DFT results

compound	symmetry	case	method	remark	specific surface energy [J m⁻²]
Bi2Ti2O7	C2/m	(110) surface, 5.6 Å film	r²SCAN	-	0.7
hexagonal Ti<sub>4</sub>SiC<sub>2</sub>S	No. 187	(11-20) slab, slab thickness = 4.6 Å	PET-OMAD-S (machine-learned potential)	-	2.5
orthorhombic NbPtAu	No. 63	(010) slab, slab thickness = 14.9 Å	PET-MAD-S 1.6 (machine-learned potential)	-	2.6
wolframite-type GaNbO<sub>4</sub>	-	(001) slab, slab thickness = 4.9 Å	TM	doubtful: it includes the strain energy of another functional's geometry	1.3
orthorhombic PbO<sub>2</sub>	No. 62	(001) slab, slab thickness = 11.3 Å	BEEF-vdW	doubtful: it includes the strain energy of another functional's geometry	1.1
tetragonal SrLa<sub>2</sub>Ag	No. 99	(110) slab, slab thickness = 8.0 Å	PBEsol	-	0.7
CsCl-type CaHg	Pm-3m	(110) surface, 15.8 Å film	PBEsol	-	0.7
monoclinic Ca<sub>3</sub>Ag<sub>2</sub>F<sub>8</sub>	No. 10	(001) slab, slab thickness = 9.6 Å	PBEsol	-	0.3
barite-type KBF<sub>4</sub>	-	(001) slab, slab thickness = 10.5 Å	LDA	doubtful: it includes the strain energy of another functional's geometry	0.2
monoclinic AgIBr<sub>2</sub>	No. 12	(100) slab, slab thickness = 3.7 Å	LDA (VWN)	doubtful: it includes the strain energy of another functional's geometry	0.2
tetragonal PdCu<sub>3</sub>	No. 139	(100) slab, slab thickness = 9.2 Å	r²SCAN+SOC	doubtful: it includes the strain energy of another functional's geometry	1.7
rhombohedral BaCaBiBr	No. 166	(10-11) slab, slab thickness = 4.5 Å	optB88-vdW	doubtful: it includes the strain energy of another functional's geometry	0.5
monoclinic InAl<sub>2</sub>Sb<sub>3</sub>	No. 5	(100) slab, slab thickness = 6.7 Å	HSE06	-	0.6
monoclinic In<sub>5</sub>N<sub>2</sub>P<sub>3</sub>	No. 8	(010) slab, slab thickness = 5.8 Å	SevenNet-l3i5 (machine-learned potential)	-	0.6
MgPb3SnS5	R3m	(11-20) surface, 6.1 Å film	BLYP	doubtful: it includes the strain energy of another functional's geometry	0.4
tetragonal Sc<sub>2</sub>RuCo	No. 123	(110) slab, slab thickness = 8.8 Å	PET-OMat-S (machine-learned potential)	-	1.7